compound  symmetry  case  theory  remark  result
Nb3In0.5Bi0.5  #223  statistically disordered mixed crystal  r²SCAN  -  mixing energy 7.9 meV atom⁻¹; regular solution parameter Ω 0.126 eV per shared site; D_calc 9.63 g/cm³; deviation from Vegard's law, (V − V_Vegard)/V_Vegard 0.4 %
Sr3Ru2O7  #139  neutral point defect V_{O}, site 8g at 0 0.5 0.1, O-rich  r²SCAN  -  defect formation energy 3.53 eV
SrZn2F6  #162  (11-20)-oriented surface, 2 F termination above F  r²SCAN  -  outward relaxation of surface F atoms relative to the slab center -0.14 Å
ZnPdGaO4  #12  (110)-oriented surface, a half-occupied layer of Pd termination above Zn  r²SCAN  -  sphere-integrated magnetisation of the outermost palladium atoms 0.66 μB
Ti2GeSi3  Pmmn  dilute Ru solute  r²SCAN  it replaces Si  dissolution enthalpy under solute-saturated conditions 1.34 eV; ΔV 1.1 Å³ per solute atom
SrCu4Sn2  I4/mcm  (110) surface, ending in half a plane of Sr over Sn  r²SCAN  -  E_vac − E_F 2.57 eV
gamma-Bi2WO6  -  point defect V_{Bi}, site 4a at 0.02 0.08 0, in the growth that favours it most  r2SCAN with HSE06 band edges  -  charge-state +3 formation energy (E_F at the VB maximum) 2.34 eV; charge-state +2 formation energy (E_F at the VB maximum) 2.21 eV; charge-state +1 formation energy (E_F at the VB maximum) 3.08 eV; charge-state 0 formation energy (E_F at the VB maximum) 4.76 eV; charge-state -1 formation energy (E_F at the VB maximum) 6.26 eV; charge-state -3 formation energy (E_F at the VB maximum) 8.11 eV
Ag2GaAlO4  #164  point defect F_{O}, site 2d at 1/3 2/3 0.08, in equilibrium with the phases into which the crystal would decompose  r2SCAN with HSE06 band edges  -  defect formation enthalpy with the Fermi energy at midgap 1.06 eV
Ce2NiB10  #55  (010)-oriented surface, B termination above Ni  r²SCAN  -  E_vac − E_F 5.06 eV
MnPtAl  #194  (0001)-oriented surface, PtAl termination above Mn  r²SCAN  -  E_vac − E_F 4.70 eV
zircon-type HoAsO4  -  point defect Ce_{Ho}  r2SCAN with HSE06 band edges  -  ZPL for capture of a valence-band hole (initial charge state 0) 3.22 eV; reorganization energy for hole capture by the q = 0 defect 0.81 eV; avg. phonon energy (h⁺ capture at q = 0) 70 meV; Huang–Rhys factor S (lower bound, hole capture, q = 0) 11.7; classical nonradiative hole-trapping barrier (defect charge 0 before capture) 1.78 eV; PL band maximum ħω_max for radiative capture of a VBM hole in charge state 0 2.41 eV
Ba2AsSe3Br  #62  point defect Se_{As}  r2SCAN+rVV10 with HSE06 band edges  further charges may be stable  trap level E_t − E_v (1+/0) 1.18 eV; trap depth E_c − E_t (1+/0) 1.41 eV; trap level E_t − E_v (0/1-) 1.32 eV; trap depth E_c − E_t (0/1-) 1.27 eV; trap level E_t − E_v (1-/3-) 2.01 eV; trap depth E_c − E_t (1-/3-) 0.58 eV
TlCuThSe3  Cmcm  Pb on Tl's site, in the growth that favours it most  r2SCAN+rVV10 with HSE06 band edges  -  charge-state +1 formation energy (E_F at the VB maximum) -0.41 eV; charge-state -1 formation energy (E_F at the VB maximum) 3.33 eV
Cu2Al2TeSe3  #5  (20-1)-oriented surface, Se termination above Al, from the bulk band edges  r²SCAN  -  E_vac − E_VBM 5.33 eV
Ba2DyNbO6  #225  (100)-oriented surface, O termination above 2 Ba, from the bulk band edges  r²SCAN  4f levels left out  electron affinity (EA) 0.79 eV
Hf3SnO8  #3  point defect Nb_{Hf}, site 1a at 0 0 0  r2SCAN with HSE06 band edges  further charges may be stable  luminescence band width at 300 K for capture of a hole by the defect with charge 0 0.64 eV
YMg2Ni9  R-3m  (01-12) surface, ending in 3 Ni over Mg  r²SCAN  -  sphere-integrated magnetisation of the outermost nickel atoms 0.60 μB
Fe3Co  I4/mmm  (101) surface, ending in Fe over Fe, Fe, Fe and Co  r²SCAN  -  E_vac − E_F 4.03 eV
hexagonal La2O3  -  point defect Mo_{La}  r2SCAN with HSE06 band edges  -  trap level E_t − E_v (3+/2+) 2.54 eV; trap depth E_c − E_t (3+/2+) 2.74 eV; trap level E_t − E_v (2+/1+) 3.16 eV; trap depth E_c − E_t (2+/1+) 2.13 eV; trap level E_t − E_v (1-/2-) 3.99 eV; trap depth E_c − E_t (1-/2-) 1.30 eV
tulameenite (FePt2Cu)  -  (001)-oriented surface, a half-occupied layer of FeCu termination above 2 Pt  r²SCAN  -  specific surface energy 2.24 J/m²
Ba3Y4O9  #155  (0001)-oriented surface, Y termination above 3 O, from the bulk band edges  HSE  -  E_vac − E_VBM 2.81 eV
LaPtGa2Ge  #107  (101)-oriented surface, La termination above Ga and, on the other side, Ga termination above Ge  r²SCAN  -  avg. surface energy γ_s 1.25 J/m²; mean direction-averaged surface stress (tensile positive) 1.8 N/m
La2Ir3PtAl4  #115  (112)-oriented surface, IrAl termination above La2IrPtAl2  r²SCAN  -  directionally averaged tensile surface stress 1.5 N/m
Ruddlesden–Popper Nd2Ti2O5S2  -  point defect Nd_{Ti}  HSE  4f levels left out  trap level E_t − E_v (0/1-) 0.00 eV; trap depth E_c − E_t (0/1-) 2.03 eV
Ba2ZnO3  #15  (001)-oriented surface, O termination above Ba, from the bulk band edges  r²SCAN  -  electron affinity (EA) 0.91 eV
CsNO2  P3121  F on O's site  DD-RSH-CAM  -  trap level E_t − E_v (1+/0) 2.35 eV; trap depth E_c − E_t (1+/0) 5.35 eV
InSbO4  #14  point defect Pm_{In}  r2SCAN with HSE06 band edges  -  zero-phonon line for electron capture in charge state +1 2.17 eV; Franck-Condon shift d_FC for capture of an electron by a center of charge +1 1.07 eV; mean phonon energy ħω for electron capture at q = +1 51 meV; classical barrier for nonradiative electron capture in the +1 charge state 0.28 eV; emission peak energy for radiative electron capture in charge state +1 1.10 eV; spectral width of the emission at T = 300 K (e⁻ capture, initial q = +1) 0.63 eV
Mg2ZnP2  #156  point defect O_{P}, site 1c at 2/3 1/3 0.13  HSE  -  trap level E_t − E_v (1+/1-) 1.50 eV; trap depth E_c − E_t (1+/1-) 0.15 eV
MnSn3  #64  (001)-oriented surface, 4 Sn termination above Sn  r²SCAN  -  E_vac − E_F 4.21 eV
Hf3O3N2  #8  point defect Hf_{i}  HSE  -  trap level E_t − E_v (4+/3+) 2.60 eV; trap depth E_c − E_t (4+/3+) 1.82 eV; trap level E_t − E_v (3+/2+) 2.84 eV; trap depth E_c − E_t (3+/2+) 1.58 eV
hexagonal Li3P  P63/mmc  interstitial H  r2SCAN with HSE06 band edges  further charges may be stable  trap level E_t − E_v (1+/1-) 0.88 eV; trap depth E_c − E_t (1+/1-) 0.43 eV
InNb0.1Ta0.9O4  #13  statistically disordered mixed crystal  r²SCAN  -  volume 12.1 Å3/atom